{"compound": "LuAsO4", "space_group": "P4/nbm", "method": "DFT-HSE06", "calculated smallest direct gap [eV]": 5.469}
{"compound": "MgCdZn₄Se₂Te₄", "space_group": "No. 21", "system": "+3.6% shear deformation between [100] and [010]", "method": "DFT-r2SCAN", "calculated smallest direct gap [eV]": 1.591}